* La2ZnHgHf2As6 (Pm): PBEsol (remark: doubtful: the cell and its end members may not have kept one structure) ΔH_mix relative to LaZnHfAs3 (P21/m) and LaHgHfAs3 (P21/m) 10.80 meV atom⁻¹